[PBEsol] VMoSiGe3 (Cm): E_form = -0.30 eV/atom
[HSE06] NiTa7 (I4/mmm, tetragonal) (remark: doubtful: it includes the strain energy of another functional's geometry): E_form = 0.02 eV/atom
[r2SCAN] FeO6PbTe (P-31c, trigonal): E_form = -1.33 eV/atom
[r2SCAN] Co3RhTi4 (P4/mmm, tetragonal): E_form = -0.53 eV/atom
[MACE-MPA-0+D3(BJ) (machine-learned potential)] lutetium orthotantalate (I41/amd, tetragonal): E_form = -3.36 eV/atom
[PET-OMat-S (machine-learned potential)] Al2Co2Ti (R3m, rhombohedral): E_form = -0.18 eV/atom
[N12] CdRh7 (Fm-3m, cubic): E_form = 0.04 eV/atom
[LAK] Cu4RuTa (F-43m, cubic) (remark: doubtful: it includes the strain energy of another functional's geometry): E_form = 0.01 eV/atom
[rVV10] SSnTe (P2/m, monoclinic): E_form = -0.25 eV/atom
[PET-OMAD-S (machine-learned potential)] GaSiZr6 (P-6m2, hexagonal): E_form = -0.39 eV/atom
[r2SCAN] Ba2FePbS6 (P4/mmm, tetragonal): E_form = -0.99 eV/atom
[LDA] C6H2Ga2Cl2O4 (P-1, triclinic): E_form = -0.76 eV/atom
[LDA] BaGe2Mg2 (I4/mmm, tetragonal): E_form = -0.53 eV/atom
[HSE06] F6Na3Sb (R3, rhombohedral): E_form = -2.66 eV/atom
[r2SCAN] LaYFe2CGe2 (Cm): E_form = -0.51 eV/atom
[LDA] Rb2Pb3Te5 (C2/m) (remark: doubtful: it includes the strain energy of another functional's geometry): E_form = -0.44 eV/atom
[r2SCAN] SrMg2Ir4Si4 (I-42m): E_form = -0.80 eV/atom
[LDA] NbCu2 (Immm): E_form = 0.11 eV/atom
[SevenNet-0 (machine-learned potential)] Al4As3Ga4P5 (Pmm2, orthorhombic): E_form = -0.50 eV/atom
[LDA] Al6NiRu5 (Cmmm, orthorhombic) (remark: doubtful: it includes the strain energy of another functional's geometry): E_form = -0.67 eV/atom
[SevenNet-l3i5 (machine-learned potential)] Co4Ge4Ta3 (Immm, orthorhombic): E_form = -0.33 eV/atom
[PBEsol] BaO9Pb2Sc4 (R-3m, rhombohedral): E_form = -2.89 eV/atom
[MS0] MnRuSe2 (P-4m2, tetragonal) (remark: doubtful: it includes the strain energy of another functional's geometry): E_form = -0.28 eV/atom
[r2SCAN+rVV10] NiGe2F6 (C2/m) (remark: doubtful: it includes the strain energy of another functional's geometry): E_form = -2.23 eV/atom
[LDA] hafnium lead carbide (P63/mmc, hexagonal) (remark: doubtful: it includes the strain energy of another functional's geometry): E_form = -0.73 eV/atom
[PBE+U] Eu2ZnAs2 (P63mc): E_form = -0.92 eV/atom
[PBEsol] VCu (P4/mmm): E_form = 0.11 eV/atom
[SevenNet-l3i5 (machine-learned potential)] CdPb4SeTe4 (Imm2, orthorhombic): E_form = -0.43 eV/atom
[MACE-MPA-0 (machine-learned potential)] Al4GeNi5 (P4/mmm, tetragonal): E_form = -0.54 eV/atom
[r2SCAN] FePtF6 (R-3): E_form = -1.93 eV/atom
[r2SCAN] Ag6Cu3In2 (C2/m, monoclinic): E_form = 0.05 eV/atom
[WC] nickel(II) pyrovanadate (C2/c, monoclinic) (remark: not the ground state; doubtful: it includes the strain energy of another functional's geometry): E_form = -1.78 eV/atom